Cu (Fm-3m), Si-P pair (Si on Cu's site and P on Cu's site), 108-site supercell
functional: RPBE on rescaled r2SCAN geometries
remark: the same calculation in r2SCAN missed its lab check on indium's pairs in Cu and Ag; may not be converged with the k-mesh
binding energy of the lowest-energy configuration found (positive = attractive): 0.022 eV

one Sb atom on free-standing monolayer 1H-WSe2 with two neighbouring empty Se columns
functional: HSE06+rVV10 on r2SCAN+rVV10 geometries
remark: the same calculation in r2SCAN+rVV10 missed its lab check
binding energy at the global-minimum site with respect to the free atom, positive if bound: 3.69 eV
energy of the transition state for crossing the sheet, with the free atom as zero: -2.45 eV
energy relative to an adatom on the pristine sheet at its deepest site: -3.38 eV
transition-state energy for passing through the sheet, relative to an adatom on the pristine sheet: -2.14 eV

one Ag atom on free-standing graphene with a divacancy whose 4 rim atoms are alternately substituted by N and O
functional: r2SCAN+rVV10
remark: this method missed its lab check
binding energy at the global-minimum site with respect to the free atom, positive if bound: 1.40 eV
energy of the transition state for crossing the sheet, with the free atom as zero: -0.09 eV
energy at the most stable site relative to bulk Ag: 1.76 eV
energy of the penetration transition state referenced to bulk Ag: 3.08 eV
energy relative to an adatom on the pristine sheet at its deepest site: -1.12 eV
transition-state energy for passing through the sheet, relative to an adatom on the pristine sheet: 0.19 eV

Al (Fm-3m, No. 225), Mn_Al + O_i defect complex, supercell, N_sites = 108
functional: DFT-r2SCAN
remark: not checked against measurements; may not be converged with the k-mesh
binding energy of the lowest-energy configuration found (positive = attractive): 0.038 eV

single W atom on free-standing 1L 1H-MoS2 with one S vacancy in the upper face at ε = +6% (biaxial tension)
functional: RPBE on r2SCAN+rVV10 geometries
remark: the same calculation in r2SCAN+rVV10 missed its lab check
binding energy at the global-minimum site with respect to the free atom, positive if bound: 5.72 eV
energy of the transition state for crossing the sheet, with the free atom as zero: -4.47 eV
energy relative to an adatom on the pristine sheet at its deepest site: -0.87 eV
transition-state energy for passing through the sheet, relative to an adatom on the pristine sheet: 0.38 eV

lone Zr atom on a one-layer-thick, defect-free h-BN membrane without a substrate
functional: rev-vdW-DF2 on r2SCAN+rVV10 geometries
remark: the same calculation in r2SCAN+rVV10 missed its lab check
binding energy at the global-minimum site with respect to the free atom, positive if bound: 1.09 eV
energy of the transition state for crossing the sheet, with the free atom as zero: 3.82 eV

Al2Cu (I4/mcm, No. 140), interstitial C paired with interstitial N, structure: θ phase, supercell: 96 sites, pair distance: 2.78 Å, shared host neighbors: 2, Al neighbors: 4 for C, 4 for N
functional: RPBE on rescaled r2SCAN geometries
remark: not checked against measurements
binding energy (positive for attraction): -0.466 eV

one Fe atom on free-standing monolayer 1H-WS2 with O in place of one S of the upper face
functional: rev-vdW-DF2 on r2SCAN+rVV10 geometries
remark: the same calculation in r2SCAN+rVV10 missed its lab check
binding energy at the global-minimum site with respect to the free atom, positive if bound: 1.96 eV
energy of the transition state for crossing the sheet, with the free atom as zero: 1.29 eV
energy relative to an adatom on the pristine sheet at its deepest site: -0.01 eV
transition-state energy for passing through the sheet, relative to an adatom on the pristine sheet: 3.24 eV